Calculated properties

the HfN-gated stack (high-k: 2.2 nm HfO₂, IL: 0.5 nm SiO₂) with the O plane co-doped with 1 C and 2 N was studied in PBEsol interface line-up with HSE06 oxide band edges, where its effective work function equals 4.18 eV.